Computed values

[r²SCAN (Freysoldt)] S in Al36Ga12N48: depth of the (+/−) level = -0.491 eV, effective correlation energy U = 1.08 eV, optical ionization energy E_opt = 0.171 eV
[HSE (32% exact exchange) with Kumagai-Oba charge correction] Se in Al39Ga9N48 at +0.5% strain: depth of the (+/−) level = 0.142 eV, effective correlation energy U = 0.214 eV, optical ionization energy E_opt = 1.27 eV
[HSE (32% exact exchange) with Kumagai-Oba charge correction] Al48N48 doped with selenium and strained to +1.25%: depth of the (+/−) level = 0.333 eV, optical ionization energy E_opt = 1.25 eV